DFT results

formula; symmetry; system; theory; remark; result
bare Ge(100), with buckled dimers (p(2×2)); -; "band of the skeletal bend at N bonded to two C and Ge (mixed with the skeletal bend at Ge bonded to three Ge and N; one mode per cell) at the reacting site after the step Hf(NEtMe)4 → Hf(NEtMe)3* + NEtMe*, 1.3 nm² cell"; rev-vdW-DF2; the product may have lower forms; harmonic wavenumber 394 1/cm
low-cristobalite SiO2(101) (single-silanol coverage: 4.9 nm⁻²); -; band of the O-H stretch of OH bonded to Si (one mode per cell) at the reacting site before the step O-SiMe3* + BCl3 → O-BCl2* + SiMe3Cl (earlier: SiMe3(NMe2) binds at O-H and loses NMe2 as HNMe2), cell area 1.6 nm²; PBEsol; such values missed their lab check in r2SCAN+rVV10; harmonic wavenumber 3652 1/cm
ZnS(110) (B3 structure) with a partially dissociated H2S layer (1:1 with surface Zn, one-third present as SH + H); -; "band of the bend of SH bonded to three Zn (the lower in wavenumber of 2 such; one mode per cell) at the reacting site before the step S-H* + HfCl4 → S-HfCl3* + HCl, cell area 1.2 nm²"; rev-vdW-DF2; -; harmonic wavenumber 549 1/cm
(0001)-oriented α-Al2O3 with a bare surface; -; "band of the antisymmetric deformation of CH3 bonded to Si (mixed with the umbrella of CH3 bonded to N; antisymmetric deformation of CH3 bonded to N; 5 modes per cell) at the reacting site after the step SiMe2(NMe2)2 → SiMe2(NMe2)* + NMe2*, cell area 1.4 nm²"; rev-vdW-DF2; "such values missed their lab check in r2SCAN+rVV10; other bonds also changed, which the equation doesn't show; the product may have lower forms"; intensity-weighted ⟨ν̃_harm⟩ 1407 1/cm
diamond cubic silicon; Fd-3m; substitutional Al adjacent to substitutional N, charge -1, Cs symmetry, local vibrational mode: the highest of 2; RPBE at r2SCAN's lattice; -; harmonic frequency calculated in the 64-atom host supercell with one k-point 681 1/cm
ZrO2(001) (monoclinic, hydroxylated, 7.5 bridging OH/nm²); -; "band of the bend of OH bonded to Mo and two Zr (mixed with the bend of OH bonded to two Zr; the higher in wavenumber of 2 such; one mode per cell) at the reacting site after the step O-H* + MoO2Cl2 → O-MoO2Cl* + HCl, cell area 1.1 nm²"; rev-vdW-DF2; "such values missed their lab check in r2SCAN+rVV10; the product may have lower forms"; harmonic wavenumber 758 1/cm
bare Mo(110); -; band of the C-O stretch of O bonded to C and Mo (one mode per cell) at the reacting site after the step W(CO)6 → W(CO)5* + CO*, 1.1 nm² cell; rev-vdW-DF2; "such values missed their lab check in r2SCAN+rVV10; the product may have lower forms"; harmonic wavenumber 1240 1/cm
Ir(111) with no preadsorbed species; -; "band of the C-C stretch of CH3 bonded to C (mixed with the bend of CH bonded to two C and Ru; one mode per cell) at the reacting site after the step Ru(EtCp)2 → C14H17Ru* + H* (Ru(EtCp)2 dissociates at a C-H bond of an ethyl's CH3), cell area 1.0 nm²"; r2SCAN+rVV10; "such values missed their lab check in r2SCAN+rVV10; the product may have lower forms"; "harmonic wavenumber 983 1/cm; harmonic frequency of the deuterated isotopologue (D replacing H) 782 1/cm"
cubic aluminum arsenide; -; C-on-As substitution adjacent to an As vacancy defect, charge +2, Cs symmetry, local vibrational mode: the 2nd highest of 8; HSE06 at r2SCAN's lattice; the structure may be metastable in r2SCAN; harmonic frequency calculated in the 64-atom host supercell with one k-point 631 1/cm
wurtzite gallium nitride; P63mc; As-on-N substitution adjacent to a B-on-Ga substitution, charge +1, Cs symmetry, local vibrational mode: the highest of 7; RPBE at r2SCAN's lattice; -; harmonic wavenumber 830 1/cm
alpha-quartz germanium dioxide; -; B-on-Ge substitution, charge -1, C2 symmetry, local vibrational mode: the 2nd highest of 4, in a phonon gap; RPBE at r2SCAN's lattice; its lab check passed, but had no case like this; harmonic wavenumber 752 1/cm
zinc-blende gallium arsenide; F-43m; B-on-Ga substitution adjacent to H in an interstitial position, charge +1, Cs symmetry, local vibrational mode: the 3rd highest of 6; RPBE at r2SCAN's lattice; the structure may be metastable in r2SCAN; harmonic frequency calculated in the 64-atom host supercell with one k-point 531 1/cm
OH-covered monoclinic HfO2(-111) (2.3 terminal OH nm⁻², 2.3 bridging OH nm⁻²); -; "band of the bend of OH bonded to two Hf (the higher in wavenumber of 2 such; 2 modes per cell) at the reacting site before the step O-H* + ZrCl4 → O-ZrCl3* + HCl, cell area 1.3 nm²"; rev-vdW-DF2; such values missed their lab check in r2SCAN+rVV10; intensity-weighted ⟨ν̃_harm⟩ 1075 1/cm
CuAu-I ordered InGaAs2; P-4m2; In vacancy defect adjacent to H in an interstitial position, In and Ga in alternate (001) planes (the real alloy is mostly random), charge -2, Cs symmetry, local vibrational mode: the 3rd highest of 3, a bend or wag of H across its bond to As; r²SCAN; -; "harmonic wavenumber 500 1/cm; harmonic frequency calculated in the 64-atom host supercell with one k-point 500 1/cm; harmonic frequency with the defect's H replaced by D 361 1/cm"
cubic BAs; F-43m; C on As's site next to C on As's site, charge 0, Cs symmetry, local vibrational mode: the 4th highest of 12 found about its light atoms; r²SCAN; "the structure may be metastable in r2SCAN; a nearby empty level may soften the modes too much; further local modes may be missing; may lie within the host's longitudinal optical band"; harmonic wavenumber 752 1/cm
OH-terminated amorphous InGaZnO4 (6.9 OH nm⁻²); -; loss peak (mostly the C-C stretch of CH3 bonded to C) in the infrared difference spectrum (after less before, reacting groups only, field normal to the surface, 20 cm-1 line width) of the step O-SiH2(NHtBu)* + H2O → O-SiH2(OH)* + tBuNH2 (earlier: SiH2(NHtBu)2 binds at O-H and loses NHtBu as tBuNH2), cell area 1.2 nm²; r2SCAN+rVV10; "such values missed their lab check in r2SCAN+rVV10; one small patch, and a learned potential made the glass; the product may have lower forms"; harmonic wavenumber 1240 1/cm
AlN(10-10), with one OH on each top Al and one H on each top N; -; "band of the bend of OH bonded to Al (mixed with the Al-O stretch of OH bonded to Al; 3 modes per cell) at the reacting site before the step O-H* + Hf(NMe2)4 → O-Hf(NMe2)3* + HNMe2, 0.9 nm² cell"; r2SCAN+rVV10; -; "intensity-weighted ⟨ν̃_harm⟩ 838 1/cm; harmonic frequency of the deuterated isotopologue (D replacing H) 614 1/cm"
4H-silicon carbide; -; P-on-Si substitution adjacent to a S-on-C substitution, 4H polytype, charge +1, Cs symmetry, local vibrational mode: the 2nd highest of 3, mostly of atoms other than the defect's P, in a phonon gap; r²SCAN; its lab check passed, but had no case like this; "harmonic wavenumber 689 1/cm; harmonic frequency with ¹³C replacing one ¹²C atom 1.81 Å from the defect's P 671 1/cm"
Si0.5Ge0.5(100), with OH on each dimer's Si and H on its Ge, on alternate sides of the row; -; band of the O-H stretch of hydrogen-bonded OH bonded to Si (2 modes per cell) at the reacting site after the step O-H* + MoO2Cl2 → O-MoO2Cl* + HCl, 1.2 nm² cell; r2SCAN+rVV10; "one random arrangement of the alloy; the product may have lower forms"; "intensity-weighted ⟨ν̃_harm⟩ 3683 1/cm; harmonic frequency of the deuterated isotopologue (D replacing H) 2683 1/cm"
Ru(0001) with no preadsorbed species; -; band of the symmetric C-H stretch of CH2 bonded to C and three Ru (one mode per cell) at the reacting site before the step ZnEt* → Zn* + Et* (earlier: ZnEt2 dissociates at its bond to Et), cell area 1.0 nm²; rev-vdW-DF2; such values missed their lab check in r2SCAN+rVV10; harmonic wavenumber 2304 1/cm
zinc-blende InP; F-43m; interstitial P, charge 0, Cs symmetry, further mode above the host's phonon bands: the 2nd highest of 3, largest on a P with 1 P and 3 In as neighbours; r²SCAN; -; harmonic wavenumber 352 1/cm
otherwise clean Si0.75Ge0.25(001)-2×1; -; band of the Si-H stretch of SiH bonded to three Si (one mode per cell) at the reacting site before the step Cl* + H* → HCl(g) (at neighbouring atoms of two dimers in one row (Si-Cl and Si-H)), 2.4 nm² cell; PBEsol; -; harmonic wavenumber 2109 1/cm
2H-tungsten diselenide; -; Mo-on-W substitution adjacent to H in an interstitial position, 2H polytype, at the measured lattice, charge 0, C2v symmetry, local vibrational mode: the 3rd highest of 3; HSE06; -; harmonic frequency calculated in the 72-atom host supercell with one k-point 852 1/cm
hexagonal lanthanum oxide; -; Si-on-La substitution adjacent to a Zr-on-La substitution, charge +2, C1 but nearly Cs symmetry, local vibrational mode: the 2nd highest of 4 found about its light atoms; PBEsol at r2SCAN's lattice; its lab check passed, but had no case like this; harmonic wavenumber 804 1/cm